Relaxed structures from a DFT study of Sc on Ga's site at the threading edge (a-type) dislocation in GaN (P63mc)

They can include metastable forms and reference structures, such as a clean host or a free molecule. Learned potentials proposed many of the starting structures, and made any amorphous part.

The defect in the dipole's cell (Ga339N340Sc), relaxed in r2SCAN:
680
Lattice="27.1075 0 -0.0001 1.6682 27.6389 -0.0003 0 0 10.3674" pbc="T T T"
Ga 19.439 0.195 0.003
Ga 22.794 0.19 0
Ga 26.198 0.348 0
Ga 16.038 0.357 0.004
Ga 2.502 0.534 0
Ga 12.648 0.544 0.002
Ga 5.902 0.695 0
Ga 9.264 0.702 0.001
Ga 7.59 3.468 0
Ga 19.643 11.187 0
Ga 16.611 11.337 -0.001
Ga 18.178 14.077 0.001
Ga 19.731 16.772 0.004
Ga 16.778 17.062 0.003
Ga 13.779 17.256 0.003
Ga 10.729 17.383 0
Ga 24.07 19.556 0.002
Ga 18.46 19.796 0.02
Ga 15.429 19.986 0.008
Ga 12.336 20.117 0.003
Ga 9.204 20.176 0
Ga 24.858 22.465 0.013
Ga 17.344 22.646 0.01
Ga 28.173 22.688 -0.001
Ga 14.092 22.806 0.003
Ga 10.847 22.898 0
Ga 22.794 25.048 0.011
Ga 26.253 25.243 0.001
Ga 19.282 25.252 0.008
Ga 2.555 25.437 -0.001
Ga 15.902 25.421 0.003
Ga 9.241 25.636 0
Ga 12.556 25.576 0.001
Ga 21.329 19.271 0.116
Ga 20.488 22.552 0.11
N 21.16 8.384 1.947
N 24.296 8.406 1.946
N 18.034 8.454 1.948
N 27.41 8.524 1.944
N 14.947 8.606 1.946
N 3.339 8.743 1.937
N 11.935 8.821 1.934
N 6.165 9.152 1.891
N 9.121 9.205 1.885
N 19.648 11.202 1.94
N 22.711 11.163 1.938
N 25.766 11.251 1.936
N 16.62 11.36 1.943
N 1.66 11.467 1.935
N 13.63 11.568 1.938
N 4.592 11.782 1.922
N 10.696 11.842 1.921
N 7.637 11.933 1.916
N 21.19 13.937 1.929
N 24.222 13.965 1.926
N 18.196 14.111 1.939
N 27.206 14.193 1.931
N 15.214 14.329 1.941
N 3.063 14.47 1.931
N 12.235 14.545 1.935
N 6.102 14.636 1.93
N 9.185 14.659 1.931
N 22.709 16.639 1.903
N 19.757 16.84 1.933
N 25.663 16.897 1.923
N 16.793 17.089 1.944
N 1.518 17.184 1.932
N 13.791 17.277 1.943
N 4.558 17.355 1.935
N 7.645 17.424 1.938
N 10.736 17.396 1.941
N 21.368 19.586 1.936
N 24.076 19.565 1.907
N 18.462 19.828 1.947
N 26.99 19.891 1.923
N 15.431 20.001 1.949
N 2.943 20.059 1.937
N 12.338 20.123 1.948
N 6.064 20.156 1.943
N 9.206 20.177 1.946
N 24.831 22.448 1.949
N 19.437 0.164 1.971
N 22.786 0.16 1.969
N 16.044 0.32 1.968
N 26.195 0.314 1.964
N 2.5 0.5 1.964
N 12.652 0.511 1.967
N 5.902 0.673 1.969
N 9.264 0.681 1.971
N 17.809 2.934 1.964
N 21.123 2.879 1.962
N 24.442 2.916 1.962
N 0.71 3.054 1.962
N 14.45 3.084 1.964
N 4.128 3.249 1.967
N 11.046 3.284 1.968
N 7.59 3.457 1.981
N 19.513 5.634 1.957
N 22.766 5.618 1.956
N 16.249 5.727 1.959
N 26.04 5.683 1.957
N 2.259 5.837 1.962
N 12.937 5.896 1.962
N 5.675 6.108 1.974
N 9.525 6.171 1.971
N 20.729 22.407 1.972
N 17.377 22.623 1.965
N 28.166 22.668 1.952
N 4.346 22.823 1.951
N 14.098 22.793 1.959
N 7.604 22.898 1.954
N 10.849 22.888 1.956
N 22.771 25.007 1.984
N 19.3 25.196 1.972
N 26.254 25.214 1.965
N 2.556 25.406 1.959
N 15.908 25.39 1.966
N 5.919 25.561 1.96
N 9.242 25.616 1.963
N 12.558 25.555 1.964
Sc 22.969 21.303 2.448
Ga 19.458 2.021 2.593
Ga 22.786 2.015 2.592
Ga 16.096 2.163 2.593
Ga 26.158 2.15 2.593
Ga 2.456 2.336 2.595
Ga 12.707 2.354 2.595
Ga 5.888 2.528 2.598
Ga 9.29 2.541 2.598
Ga 21.135 4.723 2.591
Ga 17.86 4.779 2.591
Ga 24.415 4.758 2.591
Ga 0.63 4.887 2.592
Ga 14.55 4.923 2.591
Ga 4.02 5.082 2.598
Ga 11.166 5.123 2.595
Ga 7.576 5.319 2.635
Ga 19.576 7.475 2.592
Ga 22.736 7.458 2.592
Ga 25.893 7.52 2.592
Ga 16.437 7.566 2.593
Ga 1.908 7.659 2.593
Ga 13.345 7.719 2.593
Ga 4.936 7.873 2.595
Ga 10.347 7.927 2.591
Ga 21.17 10.218 2.592
Ga 24.264 10.239 2.59
Ga 18.089 10.291 2.593
Ga 15.055 10.449 2.592
Ga 27.333 10.36 2.59
Ga 3.232 10.583 2.587
Ga 12.064 10.66 2.587
Ga 6.15 10.947 2.587
Ga 9.147 10.989 2.585
Ga 19.65 13.027 2.591
Ga 22.716 12.984 2.588
Ga 25.775 13.077 2.586
Ga 16.64 13.2 2.591
Ga 1.662 13.307 2.584
Ga 13.656 13.411 2.589
Ga 4.624 13.596 2.587
Ga 7.648 13.731 2.588
Ga 10.682 13.651 2.589
Ga 21.188 15.742 2.588
Ga 24.254 15.773 2.579
Ga 18.202 15.944 2.589
Ga 27.224 16.028 2.581
Ga 15.231 16.172 2.591
Ga 3.083 16.299 2.585
Ga 12.231 16.37 2.592
Ga 6.116 16.454 2.588
Ga 9.183 16.476 2.59
Ga 22.731 18.415 2.567
Ga 19.842 18.674 2.587
Ga 25.615 18.733 2.574
Ga 16.886 18.931 2.597
Ga 1.459 19.022 2.582
Ga 13.847 19.111 2.593
Ga 4.526 19.183 2.586
Ga 10.756 19.224 2.591
Ga 7.638 19.251 2.589
Ga 18.983 21.617 2.575
Ga 26.552 21.689 2.569
Ga 15.681 21.823 2.588
Ga 2.743 21.88 2.58
Ga 5.992 21.985 2.585
Ga 9.221 22.008 2.588
Ga 12.444 21.953 2.589
Ga 20.974 24.232 2.591
Ga 24.596 24.252 2.59
Ga 17.547 24.454 2.592
Ga 28.01 24.489 2.583
Ga 14.191 24.628 2.591
Ga 4.271 24.653 2.586
Ga 7.59 24.733 2.589
Ga 10.883 24.725 2.591
Ga 22.779 26.894 2.594
Ga 19.372 27.041 2.592
Ga 26.195 27.047 2.593
Ga 2.501 27.236 2.591
Ga 15.973 27.229 2.594
Ga 5.899 27.401 2.591
Ga 12.592 27.4 2.593
Ga 9.25 27.463 2.593
Ga 7.658 8.445 2.716
N 21.136 4.737 4.549
N 17.862 4.794 4.55
N 24.414 4.776 4.549
N 19.579 7.474 4.54
N 22.735 7.459 4.539
N 25.887 7.52 4.537
N 16.447 7.56 4.538
N 1.893 7.652 4.532
N 13.368 7.704 4.531
N 4.908 7.849 4.523
N 10.387 7.897 4.519
N 7.666 8.151 4.511
N 21.168 10.209 4.533
N 24.268 10.23 4.532
N 18.084 10.277 4.534
N 27.341 10.345 4.53
N 15.05 10.428 4.533
N 3.244 10.563 4.527
N 12.058 10.639 4.527
N 6.169 10.902 4.505
N 9.136 10.948 4.502
N 19.64 13.009 4.528
N 22.718 12.971 4.525
N 25.789 13.059 4.523
N 16.624 13.174 4.531
N 1.681 13.285 4.525
N 13.641 13.387 4.531
N 4.644 13.57 4.519
N 10.669 13.627 4.521
N 7.652 13.709 4.516
N 21.18 15.721 4.517
N 24.262 15.753 4.508
N 18.179 15.91 4.526
N 27.235 16.008 4.52
N 15.218 16.148 4.535
N 3.098 16.277 4.525
N 6.124 16.438 4.526
N 12.22 16.351 4.532
N 9.18 16.461 4.528
N 22.713 18.389 4.479
N 19.788 18.613 4.508
N 25.608 18.709 4.506
N 16.881 18.909 4.54
N 1.461 19.001 4.525
N 13.844 19.096 4.54
N 4.528 19.173 4.532
N 7.639 19.244 4.535
N 10.755 19.216 4.538
N 23.349 21.297 4.475
N 18.944 21.612 4.543
N 26.58 21.695 4.541
N 2.746 21.888 4.541
N 5.993 21.992 4.543
N 9.222 22.014 4.545
N 12.446 21.956 4.548
N 28.007 24.524 4.55
N 4.272 24.678 4.55
N 19.456 2.043 4.557
N 22.788 2.039 4.556
N 16.097 2.19 4.555
N 26.159 2.182 4.554
N 2.458 2.371 4.558
N 12.707 2.383 4.559
N 5.891 2.553 4.567
N 9.29 2.562 4.568
N 0.625 4.911 4.55
N 14.558 4.941 4.55
N 4.018 5.11 4.56
N 11.173 5.147 4.559
N 7.585 5.33 4.593
N 15.679 21.824 4.551
N 20.98 24.257 4.561
N 24.569 24.304 4.565
N 17.55 24.477 4.562
N 14.192 24.647 4.556
N 10.885 24.741 4.553
N 7.592 24.752 4.551
N 22.774 26.919 4.568
N 19.371 27.072 4.559
N 26.194 27.08 4.558
N 2.504 27.273 4.554
N 15.972 27.258 4.558
N 5.903 27.43 4.557
N 12.591 27.424 4.559
N 9.252 27.485 4.558
Ga 24.034 19.619 5.118
Ga 24.776 22.429 5.129
Ga 19.438 0.194 5.186
Ga 22.793 0.189 5.184
Ga 26.196 0.345 5.184
Ga 16.039 0.355 5.187
Ga 2.501 0.534 5.184
Ga 12.648 0.543 5.186
Ga 5.901 0.695 5.184
Ga 9.264 0.702 5.185
Ga 21.125 2.899 5.182
Ga 24.445 2.941 5.181
Ga 17.809 2.958 5.183
Ga 0.71 3.084 5.182
Ga 14.45 3.113 5.182
Ga 4.128 3.283 5.182
Ga 11.045 3.317 5.181
Ga 7.59 3.468 5.184
Ga 19.515 5.643 5.18
Ga 22.766 5.628 5.18
Ga 16.254 5.736 5.178
Ga 26.037 5.696 5.178
Ga 2.252 5.851 5.174
Ga 12.943 5.906 5.171
Ga 5.676 6.133 5.171
Ga 9.518 6.203 5.167
Ga 18.036 8.445 5.182
Ga 21.161 8.38 5.182
Ga 24.296 8.402 5.181
Ga 27.407 8.514 5.181
Ga 14.952 8.589 5.181
Ga 3.334 8.725 5.181
Ga 11.946 8.798 5.179
Ga 6.202 9.096 5.162
Ga 9.097 9.15 5.157
Ga 19.643 11.187 5.184
Ga 22.714 11.152 5.182
Ga 25.776 11.238 5.18
Ga 16.611 11.338 5.182
Ga 1.672 11.449 5.177
Ga 13.621 11.544 5.18
Ga 4.615 11.754 5.174
Ga 10.679 11.814 5.175
Ga 7.641 11.909 5.173
Ga 21.188 13.918 5.183
Ga 24.235 13.951 5.179
Ga 18.179 14.08 5.183
Ga 27.222 14.178 5.175
Ga 15.199 14.303 5.182
Ga 3.083 14.449 5.176
Ga 12.219 14.522 5.181
Ga 6.111 14.62 5.178
Ga 9.18 14.643 5.179
Ga 22.721 16.623 5.181
Ga 19.734 16.782 5.187
Ga 25.665 16.895 5.167
Ga 16.78 17.062 5.187
Ga 1.527 17.165 5.174
Ga 4.563 17.342 5.179
Ga 13.779 17.257 5.186
Ga 7.644 17.414 5.181
Ga 10.729 17.383 5.184
Ga 18.463 19.798 5.203
Ga 26.967 19.876 5.168
Ga 15.43 19.986 5.191
Ga 2.932 20.053 5.177
Ga 12.336 20.116 5.187
Ga 6.059 20.155 5.181
Ga 9.204 20.175 5.183
Ga 17.35 22.643 5.196
Ga 28.154 22.685 5.163
Ga 4.34 22.837 5.177
Ga 14.093 22.805 5.186
Ga 7.601 22.91 5.181
Ga 10.847 22.898 5.184
Ga 22.787 25.044 5.196
Ga 19.287 25.246 5.203
Ga 26.246 25.233 5.184
Ga 2.552 25.435 5.181
Ga 15.903 25.42 5.189
Ga 5.918 25.584 5.182
Ga 9.241 25.635 5.184
Ga 12.556 25.576 5.185
Ga 21.327 19.299 5.324
Ga 20.499 22.54 5.311
N 26.194 0.312 7.148
N 2.501 0.501 7.147
N 17.809 2.936 7.147
N 21.124 2.88 7.146
N 24.442 2.915 7.146
N 0.709 3.053 7.146
N 14.448 3.088 7.147
N 19.513 5.634 7.141
N 22.766 5.618 7.14
N 16.249 5.727 7.142
N 26.04 5.683 7.141
N 2.259 5.837 7.145
N 12.936 5.897 7.145
N 21.161 8.385 7.131
N 24.296 8.406 7.13
N 18.034 8.454 7.132
N 27.409 8.524 7.128
N 14.946 8.605 7.13
N 3.339 8.743 7.121
N 11.934 8.821 7.118
N 6.165 9.152 7.075
N 9.121 9.205 7.068
N 19.648 11.203 7.124
N 22.711 11.164 7.121
N 25.765 11.252 7.12
N 16.619 11.357 7.126
N 1.66 11.467 7.119
N 13.629 11.567 7.122
N 4.592 11.782 7.106
N 10.695 11.842 7.105
N 7.637 11.933 7.1
N 21.191 13.94 7.114
N 24.222 13.968 7.11
N 18.19 14.103 7.121
N 27.205 14.192 7.114
N 15.212 14.327 7.125
N 3.063 14.469 7.114
N 12.234 14.544 7.119
N 6.102 14.636 7.113
N 9.185 14.658 7.115
N 22.712 16.656 7.096
N 19.738 16.82 7.115
N 25.662 16.895 7.101
N 16.786 17.085 7.128
N 1.519 17.182 7.115
N 13.786 17.276 7.127
N 4.558 17.354 7.119
N 7.644 17.424 7.122
N 10.734 17.396 7.124
N 21.315 19.547 7.13
N 24.086 19.562 7.063
N 18.435 19.828 7.133
N 26.998 19.887 7.108
N 15.416 20.001 7.132
N 2.947 20.06 7.119
N 12.332 20.123 7.131
N 6.065 20.157 7.126
N 9.204 20.178 7.129
N 20.563 22.468 7.147
N 24.878 22.458 7.119
N 17.34 22.626 7.15
N 28.192 22.681 7.123
N 4.352 22.826 7.133
N 14.085 22.796 7.142
N 7.604 22.899 7.137
N 10.845 22.889 7.139
N 26.251 25.207 7.149
N 2.558 25.409 7.142
N 15.902 25.394 7.15
N 5.92 25.562 7.144
N 9.241 25.618 7.146
N 12.556 25.557 7.147
N 19.435 0.168 7.154
N 22.785 0.159 7.153
N 16.039 0.33 7.151
N 12.65 0.514 7.151
N 5.902 0.673 7.153
N 9.264 0.682 7.154
N 4.128 3.25 7.151
N 11.045 3.285 7.152
N 7.59 3.458 7.165
N 5.675 6.109 7.157
N 9.525 6.171 7.155
N 22.766 25.006 7.169
N 19.288 25.222 7.162
Ga 22.695 18.453 7.743
Ga 19.458 2.023 7.776
Ga 22.785 2.014 7.775
Ga 26.157 2.149 7.776
Ga 16.094 2.168 7.777
Ga 2.456 2.336 7.779
Ga 12.706 2.356 7.779
Ga 5.888 2.528 7.782
Ga 9.29 2.542 7.782
Ga 21.136 4.724 7.775
Ga 17.86 4.781 7.775
Ga 24.415 4.758 7.774
Ga 0.63 4.887 7.775
Ga 14.549 4.925 7.775
Ga 4.02 5.082 7.781
Ga 11.165 5.124 7.779
Ga 7.576 5.32 7.818
Ga 19.576 7.475 7.776
Ga 22.736 7.458 7.775
Ga 25.893 7.52 7.775
Ga 16.437 7.567 7.776
Ga 1.908 7.659 7.777
Ga 13.345 7.719 7.776
Ga 4.936 7.873 7.778
Ga 10.346 7.927 7.775
Ga 21.17 10.218 7.775
Ga 24.264 10.24 7.774
Ga 18.089 10.291 7.777
Ga 15.053 10.447 7.775
Ga 27.332 10.361 7.773
Ga 3.232 10.582 7.771
Ga 12.063 10.659 7.771
Ga 6.15 10.947 7.771
Ga 9.147 10.988 7.769
Ga 19.65 13.027 7.774
Ga 22.715 12.986 7.771
Ga 25.774 13.078 7.769
Ga 16.636 13.195 7.774
Ga 1.661 13.306 7.768
Ga 13.654 13.409 7.772
Ga 4.624 13.595 7.771
Ga 7.648 13.73 7.772
Ga 10.681 13.65 7.773
Ga 21.187 15.749 7.766
Ga 24.25 15.778 7.763
Ga 18.191 15.932 7.772
Ga 27.225 16.025 7.764
Ga 15.226 16.169 7.775
Ga 3.084 16.297 7.769
Ga 12.228 16.369 7.775
Ga 6.116 16.453 7.772
Ga 9.182 16.475 7.774
Ga 19.81 18.657 7.766
Ga 25.634 18.711 7.753
Ga 16.87 18.928 7.778
Ga 1.47 19.017 7.766
Ga 13.839 19.109 7.777
Ga 4.529 19.183 7.77
Ga 10.753 19.224 7.775
Ga 7.638 19.25 7.772
Ga 18.949 21.621 7.759
Ga 26.645 21.691 7.755
Ga 15.664 21.825 7.77
Ga 2.761 21.882 7.764
Ga 5.996 21.985 7.769
Ga 9.22 22.009 7.772
Ga 12.438 21.953 7.773
Ga 20.963 24.211 7.775
Ga 24.581 24.27 7.774
Ga 17.545 24.456 7.768
Ga 28.015 24.497 7.769
Ga 14.188 24.63 7.774
Ga 4.274 24.655 7.77
Ga 7.59 24.734 7.773
Ga 10.882 24.726 7.774
Ga 22.773 26.893 7.775
Ga 26.194 27.045 7.774
Ga 19.366 27.052 7.775
Ga 2.503 27.238 7.775
Ga 15.971 27.232 7.776
Ga 5.899 27.402 7.775
Ga 12.591 27.401 7.776
Ga 9.25 27.463 7.776
Ga 7.658 8.445 7.9
Ga 23.646 21.209 7.887
N 19.456 2.044 9.741
N 22.788 2.04 9.74
N 16.096 2.191 9.74
N 26.16 2.184 9.737
N 2.458 2.371 9.741
N 12.707 2.383 9.743
N 21.136 4.738 9.733
N 17.863 4.794 9.734
N 24.414 4.777 9.732
N 0.626 4.911 9.733
N 14.557 4.941 9.734
N 4.018 5.11 9.743
N 11.173 5.147 9.743
N 19.579 7.474 9.723
N 22.735 7.459 9.723
N 25.887 7.52 9.72
N 16.447 7.56 9.721
N 1.893 7.652 9.716
N 13.368 7.704 9.715
N 4.908 7.849 9.707
N 10.387 7.897 9.703
N 7.666 8.151 9.694
N 21.169 10.209 9.717
N 24.268 10.23 9.715
N 18.084 10.277 9.718
N 27.341 10.344 9.713
N 15.049 10.427 9.717
N 3.245 10.562 9.71
N 12.058 10.639 9.71
N 6.169 10.901 9.689
N 9.136 10.948 9.685
N 19.64 13.009 9.712
N 22.719 12.97 9.708
N 25.791 13.058 9.706
N 16.623 13.173 9.716
N 1.683 13.283 9.709
N 13.641 13.387 9.715
N 4.645 13.569 9.703
N 10.669 13.627 9.705
N 7.652 13.708 9.7
N 21.18 15.72 9.698
N 24.269 15.751 9.692
N 18.175 15.906 9.711
N 27.242 16.002 9.702
N 15.217 16.148 9.719
N 3.101 16.276 9.708
N 6.125 16.438 9.71
N 12.22 16.351 9.716
N 9.181 16.461 9.712
N 22.729 18.391 9.658
N 19.78 18.604 9.699
N 25.631 18.696 9.682
N 16.879 18.909 9.724
N 1.471 18.999 9.708
N 13.844 19.096 9.724
N 4.532 19.173 9.715
N 7.641 19.244 9.719
N 10.755 19.216 9.722
N 18.939 21.614 9.746
N 26.614 21.696 9.718
N 15.676 21.823 9.737
N 2.755 21.888 9.725
N 5.996 21.992 9.727
N 9.223 22.014 9.729
N 12.445 21.956 9.733
N 24.577 24.31 9.741
N 17.548 24.478 9.743
N 28.011 24.524 9.735
N 14.192 24.647 9.74
N 4.274 24.678 9.734
N 10.885 24.741 9.737
N 7.593 24.752 9.735
N 19.371 27.078 9.745
N 26.196 27.085 9.74
N 2.505 27.274 9.738
N 15.972 27.259 9.742
N 5.903 27.431 9.741
N 12.591 27.424 9.743
N 9.252 27.485 9.742
N 5.891 2.553 9.751
N 9.29 2.562 9.752
N 7.585 5.33 9.776
N 23.437 21.288 9.755
N 20.977 24.26 9.753
N 22.775 26.92 9.75
Ga 6.202 9.096 10.345
Ga 9.097 9.15 10.34
Ga 21.125 2.9 10.366
Ga 24.446 2.941 10.365
Ga 17.809 2.958 10.366
Ga 0.71 3.085 10.366
Ga 14.449 3.114 10.366
Ga 4.128 3.284 10.366
Ga 11.045 3.317 10.365
Ga 19.515 5.643 10.364
Ga 22.766 5.628 10.364
Ga 16.254 5.736 10.361
Ga 26.037 5.696 10.362
Ga 2.253 5.851 10.358
Ga 12.943 5.906 10.355
Ga 5.677 6.133 10.355
Ga 9.518 6.203 10.351
Ga 18.036 8.445 10.366
Ga 21.161 8.38 10.366
Ga 24.296 8.402 10.365
Ga 27.408 8.514 10.365
Ga 14.952 8.588 10.365
Ga 3.334 8.724 10.364
Ga 11.946 8.798 10.362
Ga 22.714 11.151 10.365
Ga 25.776 11.237 10.364
Ga 1.673 11.448 10.361
Ga 13.621 11.544 10.363
Ga 4.615 11.754 10.358
Ga 10.679 11.814 10.359
Ga 7.641 11.908 10.356
Ga 21.188 13.917 10.366
Ga 24.237 13.948 10.362
Ga 27.225 14.174 10.36
Ga 15.199 14.303 10.366
Ga 3.084 14.448 10.36
Ga 12.219 14.522 10.365
Ga 6.112 14.62 10.361
Ga 9.18 14.643 10.363
Ga 22.724 16.616 10.354
Ga 25.676 16.884 10.359
Ga 1.531 17.163 10.36
Ga 4.565 17.342 10.363
Ga 7.645 17.414 10.365
Ga 26.982 19.873 10.357
Ga 2.939 20.053 10.363
Ga 6.062 20.155 10.365
Ga 4.346 22.838 10.364
Ga 7.603 22.91 10.366
Ga 5.919 25.584 10.366
